Simulation summary

Crystal	Symmetry	System	Theory	Remark	Result
manganese phosphorus triselenide	C2/m	-	rVV10	not the ground state	average interlayer spacing 6.724 angstrom
MnFeB2	-	slab cut parallel to the (100) plane, thickness ≈ 7 Å, indices referred to the ordered cell, Os substituted for the outermost Fe	PBE	-	density of states within about 0.2 eV of the Fermi energy 0.427 states/eV per atom; spin polarization near the Fermi level -50.88 %; maximum local spin moment 3.148 μB
Ga3AlSb4	P3m1	Sn-for-Sb substitution (SnSb) (site 2 of 4), dopant: Sn, 25%	PBEsol+D3(BJ)	-	calculated E_LUMO − E_HOMO 0.000 eV
GaAl4As5	R3m	(11-20) surface, 4.1 Å thick	PBE+D3(BJ)	doubtful: it includes the strain energy of another functional's geometry	specific surface energy 0.77 J/m²
SiGe5C6	P31m	(10-10) surface, 14.3 Å thick	HSE06	-	ionization energy 4.83 eV
indium oxychloride	Pmmn	ultrathin sheet, 2-layer-thick film	PBE+D3(BJ)	doubtful	hole effective mass m_h* harmonically averaged over directions 1.321 m₀
vanadium disulfide	P-3m1	-	PBE	-	density of states within about 0.2 eV of the Fermi energy 0.682 states/eV per atom; mean carrier speed at the Fermi energy 3.419 10⁵ m/s
NaLi2Sc3N3Cl3	Cm	(010) surface, 5.0 Å thick	r2SCAN	-	specific surface energy 1.00 J/m²
BaZnOSe	Pm	-	LDA	doubtful: it includes the strain energy of another functional's geometry	E_f -1.76 eV atom⁻¹
Pb4SO3	-	ultrathin sheet	PBE	-	ionization energy 4.11 eV
InAlN2	Pmn21	neutral vacant In site (VIn), relative to the pure elements, supercell of 32 atoms	RPBE	doubtful: it includes the strain energy of another functional's geometry	defect formation energy 4.99 eV
NiZnGa2	P-3m1	(10-10) surface, 13.3 Å thick	MACE-MPA-0 (machine-learned potential)	-	specific surface energy 0.76 J/m²
phenacite-type germanium nitride	-	(0001) surface, 6.2 Å thick	PBEsol	doubtful: it includes the strain energy of another functional's geometry	specific surface energy 2.07 J/m²
rutile hafnia	-	(001) surface, 19.4 Å thick	PBE	-	ionization energy 5.69 eV
Ta3NbC4	C2/m	(010) surface, 6.3 Å thick	PBEsol	-	electron work function 4.24 eV
germanium diselenide	P-3m1	ultrathin sheet, number of layers: 1	LDA (VWN)	-	density of states within about 0.2 eV of the Fermi energy 0.346 states/eV per atom